At the r²SCAN+rVV10 level, an unsupported 8-cation-layer ZrO₂ (101) slab cleaved from the monoclinic P21/c phase (nothing adsorbed on either face) (remark: not checked against measurements) shows a surface stress along the cell's 5.23 Å edge (positive if tensile) of 1.69 N/m, a surface stress perpendicular to the cell's 5.23 Å edge (positive if tensile) of -0.25 N/m and a magnitude of the shear surface stress along the cell's 5.23 Å edge of 0.03 N/m.
At the r²SCAN ΔSCF level, antisite arsenic on the boron sublattice (AsB) in cubic boron arsenide (charge 0, atom: As with 3 B at 2.05 Å and 1 As at 2.40 Å, bonded to the defect's own As) (remark: such values missed their lab check) shows an initial-state part of the As 3d shift (relative to the perfect crystal) of 0.40 eV.
According to ωB97M-V//r²SCAN+rVV10, the reaction Ga(acac)3* → Ga vacancy + Ga(acac)3(g) at a top Ga atom (originally bonded to 3 F and 2 O) on fluorinated β-Ga₂O₃(010) with 11.6 F/nm² (surface unit cell of 1.37 nm²) (remark: not checked against measurements; a state may be metastable; crowded by its periodic images; the surface is metastable, as it has a lower form) has a desorption energy of the etch product of 4.69 eV.
At the B3LYP-D4/C-PCM level, the first transition state in the aqueous cleavage of the Si-N bond of Si(NH2)3-NHSiH3 (a cluster model of silicon nitride) by OH⁻ with N(CH3)4⁺ (3 further explicit waters, etchant at 1 mol/L, its parts already together, associative path; at this point: Si-O forms) shows a Si-N distance (bond to the leaving group) of 1.732 Å, a magnitude of the imaginary frequency of 86 cm-1, a Si-O distance (forming bond) of 2.723 Å and an angle between the forming bond and the bond to the leaving group of 78 degrees.
According to PBE0-D3(BJ), gaseous CrO2(OiPr)2 has a dipole moment of 3.63 D, a HOMO energy of -8.34 eV, a computed HOMO-LUMO gap of 5.29 eV, a zero-point energy of 536.9 kJ/mol, a standard entropy at 298 K of 489 J/(mol K) and a harmonic wavenumber of the strongest infrared band of 994 cm-1.
According to HSE06 ΔSCF on r²SCAN+rVV10 geometries, a surface Si atom (bonded to 3 O, and to S of the adsorbate; 1.4 Å below the adsorbate-free surface's top heavy atom) beside reacted atomic S (turned into HOS (with OH from the slab, on Si)) on (101) surface of α-cristobalite SiO₂ with a single-silanol density of 4.9 nm⁻² (θ = 0.61 nm⁻²) (remark: its lab check passed, but had no case like this; other products may be lower) has a core-level Si 2p3/2 binding energy (from the vacuum level of the adsorbate-free surface, calibrated to one measured line) of 108.36 eV and a core-level Si 2p3/2 binding-energy shift (relative to the substrate's own line) of -0.33 eV.
According to PBEsol + Landauer transport, the Σ5 (110)/(7-10)[001] asymmetric tilt grain boundary in bcc Nb (remark: the same calculation in r2SCAN missed its lab check; may depend on the cell's size) has a specific resistance of 0.612 fΩ m², a mean electron reflection probability (incident from the (110) grain) of 53.4 %, a mean electron reflection probability (incident from the (7-10) grain) of 54.6 % and a Landauer conductance per area of 0.8823 ×10¹⁵ S/m².
At the LDA level, (Zn, Si)-codoped w-AlN with Zn on 8.33% and Si on 8.33% of cation sites ((0001) layer biaxially strained by 0%, one Al₄₀Zn₄Si₄N₄₈ quasirandom cell, no configurational averaging) (remark: not checked against measurements) shows a longitudinal sound speed along c at open circuit of 10.49 km/s.
At the HSE level, intralayer interstitial Si in free-standing monolayer MoSe₂ (2H phase) shows a most stable charge with Fermi level in mid gap of 0.00 e and an only stable charge of 0.00 e.
At the ωB97X-D3(BJ) level, gaseous SnMeEt⁻ (doublet, anion of: ethyl(methyl)tin) shows a Sn-C distance (center to ligand) of 2.243 Å and a C-Sn-C angle of 92 degrees.
According to HSE06 (partly with r²SCAN force constants) + T-matrix and Boltzmann transport, carbon-site hydrogen (HC) in beta-silicon carbide (uncharged, unpaired electrons: 1, H shifted off its ideal site, 1E20 defects per cm³) (remark: the same calculation in r2SCAN missed its lab check; leaves out scattering by the defect's spin or reorientation; may not be converged in the phonon mesh; from a small supercell, whose images affect the defect strongly) has a reduction of the lattice thermal conductivity at 300 K of 66 % and an added thermal resistivity at 300 K of 3.6 m K/kW.
At the B2GP-PLYP-D3(BJ)//ωB97X-D3(BJ) level, the gas-phase ion-pair formation e⁻ + V(O)Me2 → V(O)Me⁺ + CH3⁻ + e⁻ (remark: not checked against measurements) shows a thermochemical threshold energy at 0 K of 10.17 eV.
According to rev-vdW-DF2, TaHCp adsorbed on N-terminated ε-TaN(10-11) has a net Bader charge on the adsorbate of 0.46 e, a work function change on adsorption (one adsorbate per 1.12 nm²) of -0.34 eV and a highest harmonic wavenumber of the adsorbate of 3160 cm-1.
According to r²SCAN-D4//ωB97X-D3(BJ), the electron-induced dipolar dissociation of gaseous SnH(NH₂)₃ into H⁻ and Sn(NH₂)₃⁺ (remark: not checked against measurements; a structure keeps a stray imaginary mode) has a thermochemical threshold energy at 0 K of 8.85 eV.
At the r²SCAN+rVV10 level, rutile TiO2 ((100) film at +3% biaxial strain, space group Pnn2) (remark: not checked against measurements) shows a share of O in the valence band edge of 0.97 and a share of Ti in the conduction band edge of 0.96.
At the transition-state theory on PBEsol with r²SCAN+rVV10's prefactor level, Mo_1 on Cu(100) (remark: the same calculation in r2SCAN+rVV10 missed its lab check on barriers; the prefactor is assumed, and may be tenfold off) shows a rate per path of exchange with a surface atom (25 °C) of 0.41 s⁻¹, a rate per path of exchange with a surface atom (100 °C) of 150 s⁻¹, a rate per path of exchange with a surface atom (250 °C) of 130000 s⁻¹ and a rate per path of exchange with a surface atom (400 °C) of 5.6e+06 s⁻¹.
According to r²SCAN ΔSCF on r²SCAN+rVV10 geometries, a surface Ru atom (bonded to 9 Ru, and to C of the adsorbate; 0.1 Å above the adsorbate-free surface's top heavy atom; one of 2 alike) beside intact adsorbed RuCpEt(CO)2 on uncovered (0001) face of ruthenium (θ = 0.99 nm⁻²) (remark: its lab check passed, but had no case like this; at best metastable, as a reacted form is lower) has a core-level Ru 3d5/2 binding energy (from the Fermi level, calibrated to one measured line) of 279.70 eV, a core-level Ru 3d5/2 binding-energy shift (relative to the substrate's own line) of -0.30 eV, an initial-state part of the Ru 3d5/2 shift (relative to the substrate's own line) of -0.27 eV and a final-state (screening) part of the Ru 3d5/2 shift (relative to the substrate's own line) of -0.03 eV.
According to scalar-relativistic r²SCAN, the Kr + Au system (two neutral atoms in free space) (Au → Kr (at rest), vs. E_lab, classical scattering on the repulsive part of V(r), lowest state found) (remark: not checked against measurements) has a nuclear stopping cross section (at 335 eV) of 716 eV Å², a nuclear stopping cross section (at 1005 eV) of 1400 eV Å², a nuclear stopping cross section (at 3350 eV) of 2680 eV Å² and a nuclear stopping cross section (at 10051 eV) of 4410 eV Å².
At the r²SCAN level, an extra Mo atom in amorphous La2O3 (Fermi level at mid-gap) (remark: not checked against measurements; a learned potential made the glass) shows a most stable charge state of 5 e.
According to r²SCAN with semicore states, an O atom (bonded to 2 In and 1 Ga at 1.81 to 2.08 Å) in a-InGaZnO (In:Ga:Zn = 3:1:2) (quenched structure 4, no defects) (remark: such values missed their lab check; a learned potential made the glass) has a quadrupole coupling C_Q of ¹⁷O of 4.29 MHz.
At the transition-state theory with Eckart tunneling on r²SCAN-D4//ωB97X-D3(BJ) level, the NiH(acac) + AlH₂(acac) product channel of the gas-phase Ni(acac)2 + AlH₃ reaction (acac: acetylacetonate) (remark: not checked against measurements; in ωB97M-V at 300 °C it's limited by collisions, so only an upper bound; a ground state's spin is unsure; overstated, as the saddle lies below the reactants) shows a log10 of the rate constant in cm³ molecule⁻¹ s⁻¹ (100 °C, high-pressure limit) of -9.4, a log10 of the rate constant in cm³ molecule⁻¹ s⁻¹ (200 °C, high-pressure limit) of -9.3, a log10 of the rate constant in cm³ molecule⁻¹ s⁻¹ (300 °C, high-pressure limit) of -9.3 and a log10 of the rate constant in cm³ molecule⁻¹ s⁻¹ (400 °C, high-pressure limit) of -9.2.
According to B2GP-PLYP-D3(BJ)//ωB97X-D3(BJ), e + MnH(CO)₄ → H + Mn(CO)₄+ + 2e (dissociative ionization, gas phase) (remark: not checked against measurements; a ground state's spin is unsure) has a thermochemical threshold energy at 0 K of 10.76 eV.
According to LAK, Si_Ti in a stack of (001)-oriented m-HfO₂ between (001)-oriented Ti₃AlC electrodes (in the terminating plane of the electrode at interface 1, site with 4 Al, 1 C and 1 O bonded neighbors, sheet density 7.5×10¹³ cm⁻²) (remark: one site in one model; includes another atom's leaving its site; far spins add noise; not checked against measurements) has a formation energy at the electrode's Fermi level (against Si and hcp Ti) of 1.79 eV.
According to harmonic transition-state theory on rev-vdW-DF2, Ti(HI)(NH)I₃* → Ti(NH)I₃* + HI* on N/Ti-terminated TiN(100) (remark: this method missed its lab check on barriers; the barrier may be far too high, as the path may not begin at the reactant's lowest pose; only an estimate, as no saddle converged) has a log10 of the forward rate constant in s⁻¹ (200 °C) of 3.3, a log10 of the forward rate constant in s⁻¹ (300 °C) of 4.8, a log10 of the forward rate constant in s⁻¹ (400 °C) of 5.8 and a log10 of the backward rate constant in s⁻¹ (300 °C, per site at unit coverages) of 3.6.
According to r²SCAN molecular dynamics, the recoil ejection of SiF from the surface of initially bare Si(100), with buckled dimers (p(2×2)), then modified (added F: 3.4 per nm²) (kick along the outward normal to the group SiF as a whole, which has 3 Si-Si bonds to the surface and whose Si lies 1.52 Å below the highest atom, 1.18 nm² cell at 0 K, one trajectory after a recoil of 8.549 eV) has a gain in potential energy (at 8.97 fs) of 0.99 eV, a gain in potential energy (at 18.73 fs) of 2.94 eV, a gain in potential energy (at 30.37 fs) of 4.66 eV, a gain in potential energy (at 45.29 fs) of 5.23 eV, a gain in potential energy (at 64.11 fs) of 5.56 eV and a gain in potential energy (at 82.23 fs) of 6.14 eV.
At the r²SCAN-D4/SMD//B3LYP-D4 with no outer waters and a literature proton hydration energy level, the aqueous-phase conversion of [PtCl₃(OH)(H₂O)₂] to [PtCl₄(H₂O)₂] with uptake of Cl⁻ and H⁺ and release of H₂O (remark: not checked against measurements, and ωB97M-V/SMD's mean absolute error on binding constants is 8.1 log units) shows a log10 of the equilibrium constant at 25 °C of 10.6.
According to HSE06 on r²SCAN geometries, an O atom (bonded to 1 In and 3 Zn; 3.37 Å from the defect) at interstitial H (charge -1; as H on metal; nearest metals Zn at 1.7 Å, In at 1.8 Å, Ga at 2.5 Å, Zn at 3.3 Å and Zn at 3.3 Å) in amorphous InGaZnO₄ quenched at 270 K/ps (remark: such values missed their lab check; a learned potential made the glass; usually not the lowest form at this charge) has a quadrupole coupling C_Q of ¹⁷O of 2.57 MHz.
According to r²SCAN, N on O's site in amorphous In-Ga oxide (In:Ga = 1:5) (charge +1, as N bonded to an O, with O bonded to Ga at 1.91 Å, In at 2.25 Å, and N bonded to Ga at 1.89 Å, Ga at 2.02 Å, In at 2.31 Å) (remark: a learned potential made the glass) has a O-N bond length of 1.496 Å, a highest harmonic wavenumber of the defect's atoms, with the host held of 843 cm-1, a Bader charge of that O of -0.89 e and a Bader charge of that N of -0.91 e.
At the r²SCAN+rVV10 level, substoichiometric polar Pca2_1 HfO₂ with uncompensated oxygen vacancies occupying 3.12% of the O sublattice (epitaxial (001) film, 0% in-plane biaxial strain, Hf₃₂O₆₂ supercell, single domain, 1 = long axis, 3 = direction of P with fluorite as reference) (remark: not checked against measurements) shows a piezoelectric constant d33,f of a clamped film (along its normal) of -4.40 pm/V.
At the r²SCAN level, oxygen-site fluorine (FO) in ordered Hf₀.₅Zr₀.₅O₂ in No. 7 (polar orthorhombic phase, alternating Hf/Zr (001) layers, charge state -1, O site coordinated by 2 Zr (2.03–2.16 Å) and 1 Hf (2.13 Å)) (remark: such values missed their lab check) shows an initial-state O 1s binding-energy shift from the perfect crystal (one atom 2.4 Å from the defect's centre) of -0.09 eV, an initial-state O 1s binding-energy shift from the perfect crystal (one atom 2.5 Å from the defect's centre) of -0.15 eV, an initial-state O 1s binding-energy shift from the perfect crystal (one atom 2.6 Å from the defect's centre) of -0.06 eV, an initial-state O 1s binding-energy shift from the perfect crystal (one atom 2.7 Å from the defect's centre) of -0.09 eV, an initial-state O 1s binding-energy shift from the perfect crystal (one atom 2.8 Å from the defect's centre, the lower in value of 2 sorts there) of -0.26 eV and an initial-state O 1s binding-energy shift from the perfect crystal (one atom 2.8 Å from the defect's centre, the higher in value of 2 sorts there) of -0.13 eV.
At the scalar-relativistic ωB97M-V level, the I + Ir system (two neutral atoms in free space) (lowest state found, E(AB) − E(A) − E(B)) (remark: not checked against measurements; lacks spin-orbit coupling, which matters here) shows an interaction energy (1.2 Å apart) of 135.7 eV, an interaction energy (1.3 Å apart) of 87.39 eV, an interaction energy (1.4 Å apart) of 55.27 eV, an interaction energy (1.5 Å apart) of 34.46 eV, an interaction energy (1.6 Å apart) of 20.91 eV and an interaction energy (1.8 Å apart) of 6.341 eV.
According to transition-state theory on optB88-vdW//r²SCAN+rVV10, the reaction Hf(OiPr)4 → Hf(OiPr)3* + OiPr* (Hf(OiPr)4 = tetraisopropoxohafnium) at a full inhibitor layer of butanethiol (bound by BuSH → C4H9* + S* + ½ H2; 2.7 per nm²) on bare W(110) (1.48 nm² cell, gas at 10 Pa) (remark: not checked against measurements; an unconfirmed saddle; its electronic state is in doubt; the inhibitors move aside, over an unknown barrier; with estimated vibrations) has a Arrhenius activation energy of the reaction from the adsorbed state (250 °C) of 0.87 eV, a log10 of the rate constant of the reaction from the adsorbed state in s⁻¹ (250 °C) of 1.9 and a log10 of the forward rate per site in s⁻¹, ignoring the reverse reaction (250 °C) of -2.1.